First-principles data

## initially bare tetragonal SrTiO3(001), SrO-ended, after replacing 9.9 O per nm² by S, reaction O(surface) + H2S(g) → S(surface) + H2O(g), 1.21 nm² cell
rev-vdW-DF2//r2SCAN+rVV10 results
remark: not checked against measurements; the slab may be too thin; this coverage is unstable against its neighbours, or a lower structure was missed
mean energy of reaction for building up this coverage from zero: 0.15 eV
mean energy of reaction for raising the coverage from 7.4 per nm² to this value: 1.19 eV

## initially bare 4H-SiC(11-20) slab + 7.5 O nm⁻², reaction 1/2 O2(g) → O(surface), 1.07 nm² cell
r2SCAN+rVV10 results
remark: this method missed its lab check on metals; a rebuilt layer, which a real surface needn't reach
mean energy of reaction for building up this coverage from zero: -4.42 eV
mean energy of reaction for raising the coverage from 3.7 per nm² to this value: -4.75 eV